Crystal, Space group, Case, Functional, Result, experiment
orthorhombic PdTlPb, Fmmm, -, r2SCAN meta-GGA, net magnetic moment 0.00 μB/atom, -
trigonal K2BaTe2, P-3m1, -, r2SCAN+rVV10, net magnetic moment 0.00 μB/atom, -
Tm3Cu4Si4, Immm, -, r2SCAN meta-GGA, volume 16.7 Å³/atom, -
monoclinic BaBiCoO4, P21/c, -, r2SCAN+U, density 7.01 g/cm³; energy above competing phases 18 meV/atom, -
rhombohedral Zr3Pd4, R-3, -, r2SCAN meta-GGA, net magnetic moment 0.00 μB/atom, -
"Si: the Si(001) surface with 1 B, 1 P and 3 H added, and 1 Si removed, structure 754ccd", -, -, r2SCAN meta-GGA, energy from the start -1.43 eV, -
As in Al2Ga34N36, -, -, "HSE06 multiphonon capture (equal parabolas, linear coupling) plus radiative capture", log10 of the hole capture coefficient -7.01 cm³/s, -
orthorhombic CsN3, Pnma, -, r2SCAN+rVV10, volume 23.1 Å³/atom, -
hexagonal Hf4CS, P63/mmc, -, r2SCAN meta-GGA, volume 17.7 Å³/atom, -
hexagonal CoNiP, -, (11-21) slab, "BEEF-vdW, on RPBE's structures", adsorption energy of N by BEEF-vdW -0.30 eV; adsorption energy of O by BEEF-vdW -0.14 eV; adsorption energy of N less that of O by BEEF-vdW -0.16 eV, -
tetragonal BaTaO2N, P4/mmm, "(201) slab, different surface termination", r2SCAN+rVV10, surface energy 1.82 J/m2, -
rhombohedral ordered Na0.5Li0.5AlO2, R-3m, -, r2SCAN meta-GGA, density 3.53 g/cm³; energy above competing phases 18 meV/atom; cohesive energy 5.52 eV/atom, -
orthorhombic LiPaO3, Cmcm, -, r2SCAN+rVV10, volume 11.3 Å³/atom, -
rhombohedral BSe, R-3m, -, r2SCAN+D4, "barrier to sliding 1.52 meV/Å²; barrier to sliding, at the harder gap if there are two 1.52 meV/Å²", -
tetragonal MgIn2Se4, I-4, -, r2SCAN meta-GGA, formation energy -0.93 eV/atom, -
tetragonal Ir3Si, I4/mcm, compare: mixture, DFT-LDA, volume in LDA 13.38 Å³ per atom; formation energy in LDA -0.404 eV per atom, formation enthalpy = -36.7 kcal/mol (298 K)